DFT results

Calculations on the reaction [CH3O]* + Mo(NtBu)2(NMe2)2 → NMe2* + [CH3O]Mo(NtBu)2(NMe2) (Mo(NtBu)2(NMe2)2 = bis(tert-butylimido)bis(dimethylamido)molybdenum) at a full inhibitor layer of trimethoxy(propyl)silane (bound by Si(nPr)(OMe)3 → SiC5H13O2* + CH3O*; 1.7 per nm²), less one molecule per cell, on bare TiN(100) (1.78 nm² cell) with r²SCAN+rVV10 (remark: not checked against measurements; from a constrained structure, not a true saddle; the constraint may raise the top; the products lie above the transition state) yield a saddle-point energy relative to the isolated reactants of -0.03 eV.
With HSE06-D3//r²SCAN+rVV10, we obtain for MeCN adsorbed on α-cristobalite SiO2(101) with 4.9 single silanols per nm² (coverage 0.61 per nm², intact) (remark: the same calculation in r2SCAN+rVV10 missed its lab check) an adsorbate binding energy Eb (more negative = stronger binding) of -0.72 eV.